According to r2SCAN+rVV10, a free-standing (001) film of 4 cation layers cut from tetragonal (P42/nmc) HfO2 (indexed on a 3.6 × 3.6 × 5.2 Å cell, with 2 × (O replaced by 2 F) on each face per 25 Å² cell) (remark: not checked against measurements; the film left that phase as it relaxed, and what it became depends on the search) has a layer-averaged cation Bader charge (cation layer 1 from the surface, mean of top and bottom) of 2.78 e and a layer-averaged cation Bader charge (cation layer 2 from the surface, mean of top and bottom) of 2.67 e.
At the r2SCAN+rVV10 level, an M-phase (P21/c) ZrO2 (100) film with 6 layers of metal ions and vacuum on both sides (ε_xx = ε_yy = -1.5%, clean slab) (remark: not checked against measurements) shows a layer-averaged cation Bader charge (cation layer 1 from the surface, mean of top and bottom) of 2.58 e, a layer-averaged cation Bader charge (cation layer 2 from the surface, mean of top and bottom) of 2.66 e and a layer-averaged cation Bader charge (cation layer 3 from the surface, mean of top and bottom) of 2.67 e.
According to r2SCAN+rVV10, a free-standing (001) film of 6 cation layers cut from tetragonal (P42/nmc) Hf0.5Zr0.5O2 (indexed on a 3.6 × 3.6 × 5.2 Å cell, Hf and Zr in alternate planes, with 1 NH3 taken up on each face per 26 Å² cell) (remark: not checked against measurements; the film left that phase as it relaxed, and what it became depends on the search) has a layer-averaged cation Bader charge (cation layer 1 from the surface, mean of top and bottom) of 2.60 e, a layer-averaged cation Bader charge (cation layer 2 from the surface, mean of top and bottom) of 2.66 e and a layer-averaged cation Bader charge (cation layer 3 from the surface, mean of top and bottom) of 2.66 e.
At the r2SCAN+rVV10 level, a free-standing (100) film of 6 cation layers cut from rutile (P42/mnm) TiO2 (2×2 cell, with 8 H2O taken up on each face per 54 Å² cell) (remark: not checked against measurements) shows a layer-averaged cation Bader charge (cation layer 1 from the surface, mean of top and bottom) of 2.34 e, a layer-averaged cation Bader charge (cation layer 2 from the surface, mean of top and bottom) of 2.36 e and a layer-averaged cation Bader charge (cation layer 3 from the surface, mean of top and bottom) of 2.36 e.
According to r2SCAN+rVV10, an isolated slab of 6 cation layers cleaved from bulk α-Al2O3 (corundum, R-3c) along the (11-20) plane (4.8 × 4.8 × 13.0 Å cell setting, +2% equibiaxial strain, adsorbate-free) (remark: not checked against measurements) has a layer-averaged cation Bader charge (cation layer 1 from the surface, mean of top and bottom) of 2.50 e, a layer-averaged cation Bader charge (cation layer 2 from the surface, mean of top and bottom) of 2.52 e and a layer-averaged cation Bader charge (cation layer 3 from the surface, mean of top and bottom) of 2.52 e.